Simulation summary

Crystal & Space group & Case & Functional & Remark & Result \\
\hline
SnBrF & P4/nmm, No. 129 & (001) slab & r2SCAN+rVV10 & the crystal distorts in a learned potential & electron affinity (semilocal DFT) 4.64 eV; semilocal IP 6.83 eV \\
ZrTi$_{3}$In$_{2}$N$_{2}$ (zirconium titanium indium nitride) & P3m1, No. 156 & - & r2SCAN meta-GGA & - & net magnetic moment μ 0.00 Bohr magnetons per atom \\
Pd$_{8}$Bi intermetallic & I4/mmm, No. 139 & (301) slab & RPBE & - & hydrogen adsorption energy calculated with the RPBE functional -0.48 eV \\
BaCaBi$_{3}$ intermetallic & Pnna, No. 52 & - & r2SCAN+rVV10, harmonic & - & lowest optical phonon frequency ω$_{opt}$(Γ) in r2SCAN (< 0 if imaginary) 9 cm⁻¹; highest optical phonon frequency at the Gamma point calculated with r2SCAN without LO/TO splitting 179 cm⁻¹; softest cell-doubling zone-boundary phonon in r2SCAN (imaginary frequencies given as negative) -17 cm⁻¹; largest imaginary phonon frequency (r2SCAN, given as negative, 0 if none) -17 cm⁻¹; r²SCAN maximum phonon frequency ω$_{max}$ 179 cm⁻¹ \\
SrMg$_{8}$Zn$_{4}$ intermetallic & I4/mmm, No. 139 & (101) slab & r2SCAN meta-GGA & - & E$_{surf}$ 0.81 J m-2 \\
TaRu$_{3}$ intermetallic & Pm$\bar{3}$m, No. 221 & copper dissolved at low concentration & r2SCAN meta-GGA & - & dissolution energy of copper 0.11 eV; solution energy of Cu at the solubility limit 0.11 eV; ΔV$_{rel}$(Cu) -1.7 Å3; ΔH$_{sol}$(saturation) − ΔH$_{sol}$(elemental reference) 0.00 eV \\
AgCdAsO$_{4}$ & Pnma, No. 62 & (201) slab, on: cation & r2SCAN meta-GGA & - & ΔE$_{ads}$(H$_{2}$O) at a metal/metalloid cation site -0.98 eV; ΔE$_{ads}$(NH$_{3}$) at a metal/metalloid cation site -1.26 eV; relative energy of adsorption ΔE$_{ad}$(H$_{2}$O) − ΔE$_{ad}$(NH$_{3}$) at a surface metal or metalloid ion 0.28 eV \\
Hg$_{2}$In$_{2}$Te (mercury indium telluride) & R$\bar{3}$m, No. 166 & - & r2SCAN+rVV10 & - & incompressibility 36 GPa \\